{"formula": "m-HfO₂", "case": "lutetium–titanium complex (Lu_{Hf}–Ti_{Hf}), lowest formation energy configuration for each q", "xc": "DD-r2SCAN", "remark": "the supercell may bias an open shell's anisotropy; not checked against measurements", "lowest principal value of the elastic dipole (positive if it expands the crystal) (charge 0) [eV]": -4.7, "middle principal value of the elastic dipole (positive if it expands the crystal) (charge 0) [eV]": -1.0, "highest principal value of the elastic dipole (positive if it expands the crystal) (charge 0) [eV]": 5.3}
{"formula": "cubic Y₂O₃", "sg": "Ia3̄", "case": "calcium–vacancy complex (Ca_{Y}–V_{O}), lowest formation energy configuration for each q", "xc": "DD-r2SCAN", "remark": "not checked against measurements", "lowest principal value of the elastic dipole (positive if it expands the crystal) (charge -1, Fermi level at the valence band top) [eV]": 3.0, "middle principal value of the elastic dipole (positive if it expands the crystal) (charge -1, Fermi level at the valence band top) [eV]": 3.7, "highest principal value of the elastic dipole (positive if it expands the crystal) (charge -1, Fermi level at the valence band top) [eV]": 6.1}
{"formula": "wurtzite GaN", "sg": "P63mc", "case": "Mn on Ga's site next to Sn on Ga's site, in its lowest form at each charge", "xc": "DD-r2SCAN", "remark": "not checked against measurements", "lowest principal value of the elastic dipole (positive if it expands the crystal) (charge +1, Fermi level at the valence band top) [eV]": 4.6, "middle principal value of the elastic dipole (positive if it expands the crystal) (charge +1, Fermi level at the valence band top) [eV]": 12.3, "highest principal value of the elastic dipole (positive if it expands the crystal) (charge +1, Fermi level at the valence band top) [eV]": 15.2}
{"formula": "4H-SiC", "sg": "P63mc", "case": "Al on Si's site next to interstitial O, in its lowest form at each charge", "xc": "r²SCAN", "remark": "not checked against measurements", "lowest principal value of the elastic dipole (positive if it expands the crystal) (charge -1, Fermi level at the valence band top) [eV]": 10.2, "middle principal value of the elastic dipole (positive if it expands the crystal) (charge -1, Fermi level at the valence band top) [eV]": 11.3, "highest principal value of the elastic dipole (positive if it expands the crystal) (charge -1, Fermi level at the valence band top) [eV]": 37.5}
{"formula": "wurtzite AlN", "sg": "P6₃mc", "case": "carbon–magnesium complex (C_{N}–Mg_{Al}), lowest formation energy configuration for each q", "xc": "r²SCAN", "remark": "the spin is unsure; not checked against measurements", "lowest principal value of the elastic dipole (positive if it expands the crystal) (charge 0) [eV]": 6.9, "middle principal value of the elastic dipole (positive if it expands the crystal) (charge 0) [eV]": 10.5, "highest principal value of the elastic dipole (positive if it expands the crystal) (charge 0) [eV]": 17.1}
{"formula": "HfZrO₄", "sg": "Pc", "case": "tantalum–vacancy complex (Ta_{Hf}–V_{O}), ordered alloy, lowest-energy configuration for each charge state", "xc": "r²SCAN", "remark": "not checked against measurements", "lowest principal value of the elastic dipole (positive if it expands the crystal) (charge +3, Fermi level at the valence band top) [eV]": -9.2, "middle principal value of the elastic dipole (positive if it expands the crystal) (charge +3, Fermi level at the valence band top) [eV]": 0.4, "highest principal value of the elastic dipole (positive if it expands the crystal) (charge +3, Fermi level at the valence band top) [eV]": 8.1}
{"formula": "fluorite CaF₂", "case": "sodium–yttrium complex (Na_{Ca}–Y_{Ca}), lowest formation energy configuration for each q", "xc": "DD-r2SCAN", "remark": "the supercell may bias an open shell's anisotropy; not checked against measurements", "lowest principal value of the elastic dipole (positive if it expands the crystal) (charge +1, Fermi level at the valence band top) [eV]": -2.3, "middle principal value of the elastic dipole (positive if it expands the crystal) (charge +1, Fermi level at the valence band top) [eV]": 1.9, "highest principal value of the elastic dipole (positive if it expands the crystal) (charge +1, Fermi level at the valence band top) [eV]": 2.9}
{"formula": "cubic BAs", "sg": "F-43m", "case": "Mn on B's site, in its lowest form at each charge", "xc": "HSE", "remark": "not checked against measurements", "lowest principal value of the elastic dipole (positive if it expands the crystal) (charge +1, Fermi level at the valence band top) [eV]": 11.3, "middle principal value of the elastic dipole (positive if it expands the crystal) (charge +1, Fermi level at the valence band top) [eV]": 11.9, "highest principal value of the elastic dipole (positive if it expands the crystal) (charge +1, Fermi level at the valence band top) [eV]": 21.9}